- Ti6SiN4 (No. 63): PBEsol+DMFT at 600 K, paramagnetic m*/m_DFT from DMFT 1.18, Sommerfeld coefficient γ per formula unit from DMFT 18.2 mJ/(mol K²), instantaneous local moment (DFT+DMFT) 1.549 μ_B, local magnetic moment at long times in dynamical mean-field theory 0.12 μ_B, paramagnetic DMFT band gap 0.0 eV
- Ni4Al (I4/m): PBEsol+DMFT at 600 K with a fixed double counting magnetic-ion character at the poorer band edge in DMFT, set to 0 if gapless or if a wide band determines the gap 0.00 %
- calcium stannate (No. 148): r²SCAN orientationally averaged coefficient of linear thermal expansion α_L at 300 K from fully quasiharmonic r²SCAN calculations 7.0 ppm/°C, proportion of the positive part of the thermal expansion coefficient α at 300 K cancelled by phonons with Grüneisen parameter γ < 0, from the r2SCAN functional 1 %, lowest linear thermal expansion coefficient in any direction at 300 K (r2SCAN) 5.5 ppm/°C, maximum directional CTE α_max (r2SCAN, 300 K) 9.5 ppm/°C
- SrV3O7 (Pmmn): PBEsol+DMFT at 600 K, paramagnetic maximum DMFT instantaneous local moment √⟨m_z²⟩ 1.60 μ_B, maximum persistent local magnetic moment along one axis in the paramagnetic state (DMFT) 1.02 μ_B, paramagnetic DFT+DMFT gap 1.24 eV